[rev-vdW-DF2//r2SCAN+rVV10] amorphous TiO2 surface with an OH density of 4.1 nm⁻², inhibitor layer of trimethoxy(propyl)silane (bound by Si(nPr)(OMe)3 + H* → SiC5H13O2* + CH4O), cell footprint 1.46 nm² (remark: r2SCAN+rVV10 missed its lab check on layers' densities and losses; one patch of a glass that a learned potential made; sensitive to the site): reaction energy per added molecule (from 0 to 0.7 per nm²) = -1.06 eV, reaction energy per added molecule (from 0.7 to 1.4 per nm²) = -0.78 eV, reaction energy per added molecule (from 1.4 to 2 per nm²) = -0.53 eV, reaction energy per added molecule (from 2 to 2.7 per nm²) = -0.19 eV
[r²SCAN] O at the fcc Ir Σ9 (221)[1-10] symmetric tilt GB, solute swapped for an Ir atom 0.8 Å from the plane of the boundary, one per 0.89 nm² of boundary area (remark: this method missed its lab check; the solute relaxes over 1 Å off that site): segregation energy from a substitutional site in bulk Ir (negative if bound) = -0.68 eV
[rev-vdW-DF2] the reaction CH3NCH2* → CH3NCH* + H* on Si-terminated Mo3Si(110) (remark: not checked against measurements): reaction energy (each species adsorbed separately) = 0.36 eV
[PBE0-D3(BJ) on r2SCAN+rVV10 geometries] organosilicate glass (SiCOH) with CH3/Si = 1/3 (Si30C10O55H30 model), reaction Si-CH3 + NH3 → Si-NH2 + CH4 of one molecule with one Si-CH3 bond, scissile bond of 1.83 Å chosen to give a low-energy transition structure, attacked Si center bearing 3 O and 1 C, departing C bearing 3 H and 1 Si, angled 110°, 111° and 112° from that bond (remark: the same calculation in r2SCAN+rVV10 missed its lab check on reaction energies; the glass is a bond-switching model): reaction energy (from the free gas and the empty glass, with the by-product removed to the gas, negative if favourable) = -0.72 eV
[r2SCAN+rVV10] bare TiN(100) surface, bis(ethylcyclopentadienyl)ruthenium adsorbed on a full inhibitor layer of methanethiol (bound by MeSH → CH3S* + ½ H2; 6.2 per nm²), cell footprint 1.78 nm² (remark: not checked against measurements): molecular adsorption energy (negative if bound) = -0.77 eV
[RPBE//rev-vdW-DF2] PO* + * → O* + P* on Al/Sc-terminated Al3Sc(111), with * a surface site (remark: not checked against measurements): reaction energy (each species adsorbed separately) = -1.98 eV
[r²SCAN] P42/nmc tetragonal Hf0.5Zr0.5O2 containing 12.5% gallium and 12.5% tantalum on the metal sites, fully relaxed Hf12Zr12Ga4Ta4O64 supercell, one special quasi-random structure (remark: not checked against measurements; the tetragonal cell is distorted, and is tetragonal only on average; the cell is held, and may deform if free): mean optical permittivity = 4.83
[optB88-vdW//rev-vdW-DF2] Ni(CO)3 adsorbed on Ni/Si-terminated NiSi(111) precovered with 5.2 Si per nm², 1.16 nm² cell (remark: the same calculation in rev-vdW-DF2 missed its lab check on clean surfaces; an adsorbed state may be short-lived): change in adsorption energy from the clean surface (positive if weaker) = 0.26 eV
[PBEsol at r2SCAN's lattice] alpha-quartz SiO2, O_i–O_i complex, charge -2, C1 symmetry, local vibrational mode: the only one found about its light atoms, shared by the defect's O and O, in a phonon gap (remark: its lab check passed, but had no case like this; further local modes may be missing): harmonic wavenumber = 917 cm-1
[PBEsol on r2SCAN+rVV10 geometries] parallel-plate capacitor of wurtzite-type Al0.67Sc0.33N(0001) with both Pt(111) plates grounded, 8 cation planes thick, ordered alloy with zigzag chains of the rarer cation, at -2% biaxial strain, fcc Pt strained to fit the film, abrupt single-domain model (remark: the same calculation in r2SCAN+rVV10 missed its lab check; includes any change in the interface's bonding): change in the electron barrier on polarization switching (pointing away from the electrode minus toward it) = -0.39 eV
[ωB97M-V//ωB97X-D3(BJ)] dissociative electron capture by gaseous GeCl2Br to give GeCl2⁻ and atomic bromine (remark: not checked against measurements): thermochemical threshold energy at 0 K = -0.16 eV
[transition-state theory on HSE06-D3(BJ)//r2SCAN+rVV10] Cu2O(100) slab with 5.6 bridge-bonded OH per nm² (native Cu oxide model), reaction [C2H5O]* + MoCl5 → Cl* + [C2H5O]MoCl4 at a full inhibitor layer of ethanol (bound by EtOH + OH* → C2H5O* + H2O; 5.6 per nm²), cell footprint 1.43 nm², gas pressure set to 10 Pa (remark: not checked against measurements; from a constrained structure, not a true saddle; its electronic state is in doubt; other bonds change too; with estimated vibrations): log10 of the reverse rate constant in s⁻¹ (400 °C) = 4.5
[r2SCAN + Boltzmann transport with a constant mean free path] Li2Ca2Ta3O10 (I4/mmm), relaxed using the r2SCAN functional (remark: not checked against measurements): transverse orbital magnetoresistance Δρ/ρ (averaged over three axes, with field times mean free path at 100 T nm) = 0.73 %, transverse orbital magnetoresistance Δρ/ρ (averaged over three axes, with field times mean free path at 1000 T nm) = 44 %, longitudinal orbital magnetoresistance Δρ/ρ (averaged over three axes, with field times mean free path at 100 T nm) = 0.052 %, longitudinal orbital magnetoresistance Δρ/ρ (averaged over three axes, with field times mean free path at 1000 T nm) = 0.45 %
[HSE06] N_O defect in a-In-Zn-O (In/Zn = 2/1), mean of 3 sites, coordination of the replaced O: 3 In + 1 Zn (remark: a learned potential made the glass; not checked against measurements, and a related check on crystals missed; the sites that gave a value needn't be typical): reaction energy of filling the O vacancy (negative if favourable) (from ½N2, charge 0 when empty and -1 when filled, Fermi level at the conduction band minimum) = 0.88 eV
[rev-vdW-DF2] cyclo[C(CCHO)CCHCHCH]* → cyclo[C(CCH)CCHCHCH]* + O* on Rh(211) (remark: not checked against measurements): reaction energy (each species adsorbed separately) = -0.21 eV
[r2SCAN+rVV10] clean amorphous InGaZnO4 surface, O atom (in C2H3O2; bonded to C, and to In of the surface) of reacted acetic acid (split into C2H3O2 (on In and Zn) and H (on O)), areal coverage of 0.86 per square nanometer (remark: one small patch, and a learned potential made the glass; other products may be lower): bond length O-C = 1.26 Å, bond length O-In (to the surface) = 2.21 Å, height above the adsorbate-free surface's top heavy atom = 0.4 Å